Calculated properties

At the DFT-r2SCAN level, the oxygen-containing Σ75 asymmetric boundary (3 -4 0)/(2 -11 10) (52.2° misorientation) in NiAl (CsCl type) (lowest-energy configuration from the search, coverage 1.63 nm⁻²) (remark: the solute changed the boundary's structure; a lower structure may exist; may depend on the cell's size) shows a smallest distance between an oxygen atom and any aluminum atom of 1.79 Å and a mean atomic volume of the O solutes from Voronoi tessellation of 12.2 Å³.